First-principles data

| formula | space group | theory | result |
|---|---|---|---|
| Sr2AgBr5 | #15 | r²SCAN + spin-orbit coupling | valence spin splitting 0.00 meV; valence spin splitting coefficient α 0.00 eV Å; conduction spin splitting 0.00 meV; conduction spin splitting coefficient α 0.00 eV Å |
| TlBi2NpO8 | #12 | r²SCAN + spin-orbit coupling | valence spin splitting 0.00 meV; valence spin splitting coefficient α 0.00 eV Å; conduction spin splitting 0.00 meV; conduction spin splitting coefficient α 0.00 eV Å |
| NaCd(BF4)F2 | #5 | r²SCAN + spin-orbit coupling | valence spin splitting 5 meV; valence spin splitting coefficient α 0.07 eV Å; conduction spin splitting 0.00 meV |
| AgBiO(SeO4) | #15 | r²SCAN + spin-orbit coupling | valence spin splitting 0.00 meV; valence spin splitting coefficient α 0.00 eV Å; conduction spin splitting 0.00 meV; conduction spin splitting coefficient α 0.00 eV Å |
| C36H34O4 | #2 | r²SCAN + spin-orbit coupling | valence spin splitting 0.00 meV; valence spin splitting coefficient α 0.00 eV Å; conduction spin splitting 0.00 meV; conduction spin splitting coefficient α 0.00 eV Å |
| Ag2CdSiTe3Se | #8 | r²SCAN + spin-orbit coupling | valence spin splitting 40 meV; valence spin splitting coefficient α 0.76 eV Å; conduction spin splitting 8 meV; conduction spin splitting coefficient α 0.57 eV Å |
| C16H14CdN6 | P21/c | r²SCAN + spin-orbit coupling | valence spin splitting 0.00 meV; valence spin splitting coefficient α 0.00 eV Å; conduction spin splitting 0.00 meV; conduction spin splitting coefficient α 0.00 eV Å |
| KBiMgBr6 | #149 | r²SCAN + spin-orbit coupling | valence spin splitting 59 meV; conduction spin splitting 290 meV |
| barium zinc fluoride (BaZnF4) | #36 | r²SCAN + spin-orbit coupling | valence spin splitting 0.00 meV; conduction spin splitting 0.00 meV |
| C19H16AuClN2 | #9 | r²SCAN + spin-orbit coupling | valence spin splitting 9 meV; valence spin splitting coefficient α 0.08 eV Å; conduction spin splitting 0.00 meV |
| C6H6FeN3O2S | #2 | r²SCAN + spin-orbit coupling | valence spin splitting 0.00 meV; valence spin splitting coefficient α 0.00 eV Å; conduction spin splitting 0.00 meV; conduction spin splitting coefficient α 0.00 eV Å |
| cubic Rb2Hg(CN)4 | - | r²SCAN + spin-orbit coupling | valence spin splitting 0.00 meV; valence spin splitting coefficient α 0.00 eV Å; conduction spin splitting 0.00 meV; conduction spin splitting coefficient α 0.00 eV Å |
| Rb3VO3S | #11 | r²SCAN + spin-orbit coupling | valence spin splitting 0.00 meV; valence spin splitting coefficient α 0.00 eV Å; conduction spin splitting 0.00 meV; conduction spin splitting coefficient α 0.00 eV Å |
| K2InAlSe4 | #82 | r²SCAN + spin-orbit coupling | valence spin splitting 7 meV; valence spin splitting coefficient α 0.14 eV Å; conduction spin splitting 0.00 meV |
| Mg3MoO6 | #148 | r²SCAN + spin-orbit coupling | valence spin splitting 0.00 meV; valence spin splitting coefficient α 0.00 eV Å; conduction spin splitting 0.00 meV; conduction spin splitting coefficient α 0.00 eV Å |
| CaNbO3 | #2 | r²SCAN + spin-orbit coupling | valence spin splitting 0.00 meV; valence spin splitting coefficient α 0.00 eV Å; conduction spin splitting 0.00 meV; conduction spin splitting coefficient α 0.00 eV Å |
| KAsBr3 | C2/m | r²SCAN + spin-orbit coupling | valence spin splitting 0.00 meV; valence spin splitting coefficient α 0.00 eV Å; conduction spin splitting 0.00 meV; conduction spin splitting coefficient α 0.00 eV Å |
| LiAuS | #70 | r²SCAN + spin-orbit coupling | valence spin splitting 0.00 meV; valence spin splitting coefficient α 0.00 eV Å; conduction spin splitting 0.00 meV; conduction spin splitting coefficient α 0.00 eV Å |
| MgGeSe3 | #11 | r²SCAN + spin-orbit coupling | valence spin splitting 0.00 meV; valence spin splitting coefficient α 0.00 eV Å; conduction spin splitting 0.00 meV; conduction spin splitting coefficient α 0.00 eV Å |
| NaIn2SbO6 | #146 | r²SCAN + spin-orbit coupling | valence spin splitting 4 meV; conduction spin splitting 0.00 meV |
| HfSnS3 | Pnma | r²SCAN + spin-orbit coupling | valence spin splitting 0.00 meV; valence spin splitting coefficient α 0.00 eV Å; conduction spin splitting 0.00 meV; conduction spin splitting coefficient α 0.00 eV Å |
| KNaTl2Cl4 | P2/m | r²SCAN + spin-orbit coupling | valence spin splitting 0.00 meV; valence spin splitting coefficient α 0.00 eV Å; conduction spin splitting 0.00 meV; conduction spin splitting coefficient α 0.00 eV Å |
| trizinc tellurate (Zn3TeO6) | #146 | r²SCAN + spin-orbit coupling | valence spin splitting 19 meV; conduction spin splitting 0.00 meV |
| C16H14N4 | #2 | r²SCAN + spin-orbit coupling | valence spin splitting 0.00 meV; valence spin splitting coefficient α 0.00 eV Å; conduction spin splitting 0.00 meV; conduction spin splitting coefficient α 0.00 eV Å |
| SrHgTc2O8 | #164 | r²SCAN + spin-orbit coupling | valence spin splitting 0.00 meV; valence spin splitting coefficient α 0.00 eV Å; conduction spin splitting 0.00 meV; conduction spin splitting coefficient α 0.00 eV Å |
| PbCu2O2 | C2/c | r²SCAN + spin-orbit coupling | valence spin splitting 0.00 meV; valence spin splitting coefficient α 0.00 eV Å; conduction spin splitting 0.00 meV; conduction spin splitting coefficient α 0.00 eV Å |
| InGeF5 | #12 | r²SCAN + spin-orbit coupling | valence spin splitting 0.00 meV; valence spin splitting coefficient α 0.00 eV Å; conduction spin splitting 0.00 meV; conduction spin splitting coefficient α 0.00 eV Å |
| LiAg4F5 | #79 | r²SCAN + spin-orbit coupling | valence spin splitting 0.00 meV; conduction spin splitting 0.00 meV |
| RbTaTeO6 | #74 | r²SCAN + spin-orbit coupling | valence spin splitting 0.00 meV; valence spin splitting coefficient α 0.00 eV Å; conduction spin splitting 0.00 meV; conduction spin splitting coefficient α 0.00 eV Å |
| LiSr2YTe4 | #10 | r²SCAN + spin-orbit coupling | valence spin splitting 0.00 meV; valence spin splitting coefficient α 0.00 eV Å; conduction spin splitting 0.00 meV; conduction spin splitting coefficient α 0.00 eV Å |
| BaSrBiAt | R3m | r²SCAN + spin-orbit coupling | valence spin splitting 0.00 meV; conduction spin splitting 2 meV; conduction spin splitting coefficient α 0.14 eV Å |
| Sr2Zn2O2TeSe | #156 | r²SCAN + spin-orbit coupling | valence spin splitting 0.00 meV; conduction spin splitting 0.00 meV; conduction spin splitting coefficient α 0.11 eV Å |